Simulation summary

formula	symmetry	functional	average DOS within approximately ±0.2 eV of the Fermi level [states/eV per atom]
TiPdSi2	Pmn21	DFT-LDA	0.434
Ni2GeSi	Pmc2_1	DFT-LDA	0.309